compound; case; theory; remark; result
gas-phase oxidative addition Ru(Me-amd)2(CO) + H2 → RuH2(Me-amd)2(CO); Me-amd: N,N'-dimethylacetamidinate; PBE0-D3(BJ) on a saddle from the learned potential OrbMol-v2; "not checked against measurements; DFT didn't confirm this saddle"; Eel(TS) − Eel(separated reactants) for singlet step 2 of 2 69.1 kJ/mol
the gas-phase oxidative addition W(CO)5 + N2H4 → W(NH2)2(CO)5; -; PW6B95-D3(BJ) on a saddle from the learned potential OrbMol-v2; "not checked against measurements; DFT didn't confirm this saddle"; electronic energy change from the separated reactants to the transition structure on the singlet potential energy surface 140.8 kJ/mol
gas-phase oxidative addition of NH3 to NiCl2 to form NiH(NH2)Cl2; -; PBE0-D3(BJ) on a saddle from the learned potential OrbMol-v2; "not checked against measurements; DFT didn't confirm this saddle"; transition-state electronic energy relative to the separated reactants (triplet path) 225.7 kJ/mol
abstraction reaction SiH3N(CH3)2 + O → SiH2N(CH3)2 + OH in the gas phase; -; PBE0-D3(BJ) on a saddle from the learned potential OrbMol-v2; "not checked against measurements; DFT didn't confirm this saddle"; transition-state electronic energy relative to the separated reactants (triplet path) -28.6 kJ/mol
gas-phase reaction between CrO2Cl2 and SiH2 yielding the insertion product CrO2(SiH2Cl)Cl; -; ωB97M-V on a saddle from the learned potential OrbMol-v2; "not checked against measurements; DFT didn't confirm this saddle"; "Eel(TS) − Eel(separated reactants) for singlet step 1 of 2 -84.0 kJ/mol; Eel(TS) − Eel(separated reactants) for singlet step 2 of 2 -244.4 kJ/mol"
ligand-exchange pathway from RuOF4 + Si2H6 to RuH(O)F3 + SiH3SiH2F in the gas phase; -; r2SCAN-D4 on a saddle from the learned potential OrbMol-v2; "not checked against measurements; DFT didn't confirm this saddle"; electronic energy change from the separated reactants to the transition structure on the singlet potential energy surface 7.1 kJ/mol
gas-phase oxidative addition of N2H4 to MoCl4 to form Mo(NH2)2Cl4; -; PW6B95-D3(BJ) on a saddle from the learned potential OrbMol-v2; "not checked against measurements; DFT didn't confirm this saddle"; Eel(TS) − Eel(separated reactants) for singlet step 2 of 2 62.6 kJ/mol
the gas-phase oxidative addition CuCl + H2O → CuH(OH)Cl; -; PW6B95-D3(BJ) on a saddle from the learned potential OrbMol-v2; "not checked against measurements; DFT didn't confirm this saddle"; electronic energy change from the separated reactants to the transition structure on the singlet potential energy surface 128.7 kJ/mol
the gas-phase addition CrO2Cl2 + HCl → CrO(OH)Cl3; -; PW6B95-D3(BJ) on a saddle from the learned potential OrbMol-v2; "not checked against measurements; DFT didn't confirm this saddle"; electronic energy change from the separated reactants to the transition structure on the singlet potential energy surface 110.3 kJ/mol
the gas-phase ligand exchange Pt(CH3)2(cod) + AlH3 → PtH(CH3)(cod) + AlH2(CH3); cod: 1,5-cyclooctadiene; ωB97M-V on a saddle from the learned potential OrbMol-v2; "not checked against measurements; DFT didn't confirm this saddle"; Eel(TS) − Eel(separated reactants) for singlet step 2 of 2 -85.9 kJ/mol
gas-phase ligand exchange InCp + AlCl3 → InCl + AlCpCl2; -; ωB97M-V on a saddle from the learned potential OrbMol-v2; "not checked against measurements; DFT didn't confirm this saddle"; Eel(TS) − Eel(separated reactants) for singlet step 1 of 2 -78.4 kJ/mol
gas-phase oxidative addition of H2 to Ir(CH2CHCH2)(CO)2 to form IrH2(CH2CHCH2)(CO)2; -; PBE0-D3(BJ) on a saddle from the learned potential OrbMol-v2; "not checked against measurements; DFT didn't confirm this saddle"; Eel(TS) − Eel(separated reactants) for singlet step 2 of 2 15.8 kJ/mol